Al3Ru2 (space group No. 139), one O atom captured by the Ru monovacancy, Ru vacancy creation plus O insertion beside 5 Al, chemical potentials set by O2 gas and pure ruthenium by RPBE on rescaled r2SCAN geometries (remark: not checked against measurements) => solution energy (without zero-point energy) -0.88 eV, solution energy (with zero-point energy from r2SCAN) -0.86 eV
molybdenum interstitial in hydrogenated SiCN glass, 39 at.% hydrogen, total charge +3, EF halfway between the band edges, sample mean over cells with the metal at each cell's lowest-energy site by DD-PBE0 on r2SCAN geometries (remark: not checked against measurements; the glass is a bond-switching model; the glass settled further in some cells) => solution energy (against a free Mo atom) 1.80 eV